| Compound | Functional | Remark | Result |
|---|---|---|---|
| CaIn<sub>2</sub>P<sub>2</sub> (10-10) [P6<sub>3</sub>/mmc] with a SnS (100) [Pnma] overlayer | r2SCAN+rVV10 | - | work per unit area to separate the interface into two free surfaces 0.411 J m-2; shortest interatomic distance across the interface 2.79 Å; interfacial dipole energy -0.120 eV |
| CaAgAs (10-10) [P-62m] with a Re (0001) [P6<sub>3</sub>/mmc] overlayer | r2SCAN+rVV10 | this method failed a lab check: work of separation | work per unit area to separate the interface into two free surfaces 2.71 J m-2 |
| Li (110) [Im-3m] with a NbAu<sub>2</sub> (10-11) [P6/mmm] overlayer | r2SCAN+rVV10 | - | work per unit area to separate the interface into two free surfaces 2.54 J m-2; shortest interatomic distance across the interface 2.51 Å; contact potential difference Φ(film) − Φ(substrate) 1.53 eV |
| GeS (100) [Pnma] with a BaSe<sub>3</sub> (100) [P-42<sub>1</sub>m] overlayer | r2SCAN+rVV10 | - | work per unit area to separate the interface into two free surfaces 0.339 J m-2; shortest interatomic distance across the interface 2.94 Å; interfacial dipole energy -0.226 eV |
| MgF<sub>2</sub> (110) [P4<sub>2</sub>/mnm] with a CuTe (001) [Pmmn] overlayer | r2SCAN+rVV10 | this method failed a lab check: work of separation | work per unit area to separate the interface into two free surfaces 0.248 J m-2 |
| Ba<sub>2</sub>Nb<sub>5</sub>O<sub>9</sub> (001) [P4/mmm] with a Cu<sub>3</sub>Au (100) [Pm-3m] overlayer | r2SCAN+rVV10 | - | work per unit area to separate the interface into two free surfaces 1.45 J m-2; shortest interatomic distance across the interface 2.27 Å; contact potential difference Φ(film) − Φ(substrate) 1.47 eV |
| Pnma Ca2Ge(100) on P42/mnm SnO2(110) | r2SCAN+rVV10 | - | work per unit area to separate the interface into two free surfaces 1.84 J m-2; shortest interatomic distance across the interface 2.22 Å; interfacial dipole energy -3.26 eV |
| La<sub>4</sub>Ti<sub>3</sub>O<sub>12</sub> (10-14) [R-3] with a SrTiN<sub>2</sub> (001) [P4/nmm] overlayer | r2SCAN+rVV10 | - | work per unit area to separate the interface into two free surfaces 1.22 J m-2; shortest interatomic distance across the interface 2.03 Å; interfacial dipole energy -1.31 eV |
| SiGe (110) [F-43m] with a ZrH<sub>2</sub> (112) [I4/mmm] overlayer | r2SCAN+rVV10 | this method failed a lab check: work of separation | work per unit area to separate the interface into two free surfaces 2.15 J m-2 |
| GeS (100) [Pnma] with an InGaO<sub>3</sub> (0001) [P6<sub>3</sub>/mmc] overlayer | r2SCAN+rVV10 | - | work per unit area to separate the interface into two free surfaces 0.514 J m-2; shortest interatomic distance across the interface 1.75 Å; interfacial dipole energy -0.890 eV |
| WS<sub>2</sub> (0001) [P6<sub>3</sub>/mmc] with a FePt (101) [P4/mmm] overlayer | r2SCAN+rVV10 | this method failed a lab check: work of separation | work per unit area to separate the interface into two free surfaces 1.05 J m-2 |
| BeTe (110) [F-43m] with a HfS<sub>2</sub> (0001) [P-3m1] overlayer | r2SCAN+rVV10 | - | work per unit area to separate the interface into two free surfaces 0.198 J m-2; shortest interatomic distance across the interface 3.54 Å; interfacial dipole energy 0.170 eV |